Formula, Symmetry, Case, Functional, Remark, Result
Sr₂ZnPAs, Cmc2₁, "(100) surface, 4.2 Å film", optB88-vdW, -, E_vac − E_VBM 3.05 eV
UB₂O₆ (uranyl metaborate), -, "neutral oxygen monovacancy (VO) (next to 1 U) in a sheet, 27-atom cell", DFT-r2SCAN, doubtful, net spin magnetization integrated over the cell 2 μ_B